* bare monoclinic HfO2(-111) slab, recoil ejection of O from the surface, outermost O atom with 2 O-Hf bonds to the surface, recoil along the outward surface normal, 1.31 nm² cell, 0 K: r2SCAN molecular dynamics (remark: not checked against measurements) estimated residual outward kinetic energy of O after escape, for a recoil energy of 10.97 eV 0.33 eV, estimated residual outward kinetic energy of O after escape, for a recoil energy of 14.09 eV 3.71 eV
* (100)-oriented TiN with 2.8 × 10¹⁴ oxygen atoms/cm² added to its bare surface, recoil ejection of O from the surface, 0.71 nm² slab at 0 K, outermost O launched along the outward normal, 1 bond to substrate Ti: r2SCAN molecular dynamics (remark: not checked against measurements) estimated residual outward kinetic energy of O after escape, for a recoil energy of 8.037 eV 0.12 eV, estimated residual outward kinetic energy of O after escape, for a recoil energy of 10.28 eV 2.71 eV
* Cl-covered α-cristobalite SiO2(101) (4.9 Cl atoms/nm²), recoil ejection of O from the surface, O atom 1.87 Å below the topmost atom, with 2 O-Si bonds to the surface, recoil along the outward surface normal, 1.63 nm² cell, 0 K: r2SCAN molecular dynamics (remark: not checked against measurements) estimated residual outward kinetic energy of O after escape, for a recoil energy of 11.28 eV 0.19 eV, estimated residual outward kinetic energy of O after escape, for a recoil energy of 13.44 eV 2.92 eV
* bare monoclinic ZrO2(-111) slab, recoil ejection of O from the surface, outermost O atom with 2 O-Zr bonds to the surface, recoil along the outward surface normal, 1.33 nm² cell, 0 K: r2SCAN molecular dynamics (remark: not checked against measurements) estimated residual outward kinetic energy of O after escape, for a recoil energy of 10.6 eV 0.38 eV, estimated residual outward kinetic energy of O after escape, for a recoil energy of 13.49 eV 3.49 eV